Computed values

rhombohedral Sc2BiSbO6 (space group R3) by PBEsol => volume 13.8 Å³ per atom
rhombohedral PbSi7C3Ge5 (space group R3m), at a pressure of 8 GPa by PBEsol => volume 16.6 Å³ per atom
orthorhombic CaMgMn4O10 (space group Amm2) by vdW-DF-cx (remark: not the ground state) => calculated band gap 0.00 eV
monoclinic C8H2F4O4 (space group C2/m) by SevenNet-0+D3(BJ) (machine-learned potential) (remark: doubtful: it relaxed to a cell whose proportions differ from the given one's by over 8%) => volume 13.5 Å³ per atom
pyrite-type lead(IV) oxide, +0.5% (001) biaxial strain by MACE-MPA-0 (machine-learned potential) => energy relative to the unstrained cell 0.450 meV/atom, mean in-plane stress, positive in tension 1.055 GPa
trigonal W2Mo2Se3Te5 (space group P3m1), -3% (0001) biaxial strain by optB88-vdW (remark: doubtful) => hole mass (harmonic mean over directions) 0.789 m_e
trigonal TiMoTaO6 (space group P-31c) by PBEsol+DMFT => calculated band gap 1.66 eV
orthorhombic ZrSSe (space group Pmn2_1) by PET-MAD-S 1.6+D3(BJ) (machine-learned potential) => shear modulus (Hill average) 21.98 GPa, Young's modulus (Hill average) 54.61 GPa, Poisson's ratio (Hill average) 0.242
trigonal Sn6GeC5 (space group P3m1) by r2SCAN => density of states within about 0.4 eV of the Fermi level 0.286 states/eV per atom
monoclinic CuAsO4 (space group C2/m) by r2SCAN+D3(BJ) => formation energy -0.97 eV per atom
rhombohedral YInF6 (space group R-3) by PBEsol => formation energy -3.31 eV per atom
hexagonal LuAuSi (space group P-6m2), +2.25% strain applied along the [0001] axis by PBEsol => density of states within about 0.2 eV of the Fermi level 0.259 states/eV per atom, energy relative to the unstrained cell 3.237 meV/atom, uniaxial stress, positive in tension 2.399 GPa